DFT results

## alpha-gallium sesquioxide, (0001) surface, 4.5 Å thick film
PBE results
ionization energy: 6.15 eV

## BiAlS3 (P3m1), 2D form, layer count 1
HSEsol results
remark: doubtful
ionization energy: 5.62 eV

## K8Ag2Au2Bi3Sb (Cm)
PBE results
mean atomic volume: 36.3 Å³ per atom

## CoCuO4 (Cmmm), Au_{Cu}, site fraction 1/4
PBEsol results
remark: doubtful
substitutional energy: 0.79 eV

## CuAl7 (P2/m), Pb_{Al} (site 2 of 5), site fraction 1/28
r2SCAN+rVV10 results
substitutional energy: 1.74 eV

## Bi3SbSe2Te4, 2D form
LAK results
remark: doubtful
conduction band minimum below the vacuum level: 4.06 eV

## CuPt-ordered In0.5Ga0.5As
PBEsol results
calculated occupied-unoccupied gap: 0.000 eV

## SnSiGe2 (P-4m2), Sb substituting for Sn, 12.5% Sb
PBE+D3 results
calculated largest energy gap near the Fermi level: 0.248 eV
calculated occupied-unoccupied gap: 0.000 eV